First-principles data

With LDA, we obtain for orthorhombic GeSn$_2$ZnO$_4$ (space group Imm2) (pressure: 3 GPa) a hole effective mass (harmonic mean over directions) of 0.781 m0. Calculations on tetragonal PbCdO$_2$ (space group P4mm) (pressure: 6 GPa) with PBE yield a hole effective mass (harmonic mean over directions) of 0.382 m0. Calculations on monoclinic PbSnSSe (space group Pm) (under uniaxial strain of -2.25% in the [010] direction) with LDA (remark: doubtful: the gap is so narrow that the bands may be inverted) yield a hole effective mass (harmonic mean over directions) of 0.341 m0. With PBE, we obtain for tetragonal ordered Cd$_{0.5}$Zn$_{0.5}$S (space group P-4m2) a hole effective mass (harmonic mean over directions) of 0.326 m0. With GLLB-SC, we obtain for orthorhombic TaBiBa$_2$O$_6$ (space group Pmm2) (under uniaxial strain of +3% in the [001] direction) (remark: doubtful) a hole effective mass (harmonic mean over directions) of 1.292 m0. Calculations on orthorhombic AlBN$_2$ (space group Pmm2) (pressure: 4.5 GPa) with GLLB-SC (remark: doubtful) yield a hole effective mass (harmonic mean over directions) of 1.192 m0. With r²SCAN, we obtain for tetragonal Al$_2$YLaO$_6$ (space group I-42m) (+1.6% [100] uniaxial strain, lateral dimensions fixed) a hole effective mass (harmonic mean over directions) of 1.088 m0. With LDA, we obtain for orthorhombic ordered Zr$_{0.5}$Hf$_{0.5}$O$_2$ (space group Pmmn) (remark: doubtful) a hole effective mass (harmonic mean over directions) of 1.152 m0. Calculations on glaserite-type K$_{1.5}$Na$_{0.5}$SeO$_4$ (+3% [1-100] uniaxial strain, lateral dimensions fixed) with r²SCAN (remark: doubtful) yield a hole effective mass (harmonic mean over directions) of 4.933 m0. Calculations on BiLuAl2O6 (space group I-42m) (at 4 GPa) with PBEsol (remark: doubtful) yield a hole effective mass (harmonic mean over directions) of 1.200 m0. With PBE, we obtain for monoclinic ordered Cd$_{0.25}$Zn$_{0.75}$O (space group Pm) (+1.5% biaxial strain parallel to (001)) (remark: doubtful: the gap is so narrow that the bands may be inverted) a hole effective mass (harmonic mean over directions) of 0.207 m0. With PBE, we obtain for rhombohedral ordered LiTa$_{0.5}$Nb$_{0.5}$O$_3$ (space group R-3) (+2% biaxial strain parallel to (0001)) a hole effective mass (harmonic mean over directions) of 1.951 m0, a strain-induced change in total energy of 5.791 meV atom⁻¹ and a ⟨σ$_∥$⟩ (tension positive) of 4.556 GPa.